Computed values

p-OSG (SiCOH) with 2 CH3 per 3 Si (cell composition Si27C18O45H54), reaction Si-CH3 + HF → Si-F + CH4 of one molecule with one Si-CH3 bond, before exposure to the molecule, at one typical 1.83 Å bond joining the target Si (neighbors: 3 O, 1 C) to the leaving C (neighbors: 3 H, 1 Si, angles to this bond 110°, 110° and 112°); r²SCAN+rVV10 (remark: the glass is a bond-switching model); partial charge of the attacked silicon from Bader analysis 3.16 e; net atomic charge of the leaving C from Bader analysis -0.74 e